Ag1 C12 N24 Na23 in Cm, No. 8; r2SCAN meta-GGA; V/N: 12.8 Å³/atom
F7 Ga1 Pd1 in P-1, No. 2; r²SCAN+rVV10; net spin moment: 0.00 μB/atom